Calculations on AgCd2GaO4 in I-42m with r²SCAN yield a length of lattice vector a of 5.182 angstrom, a c lattice constant of 8.829 angstrom, a density of 6.534 g/cm3, a mean NN distance of 2.000 angstrom and a min. internuclear distance of 1.848 angstrom.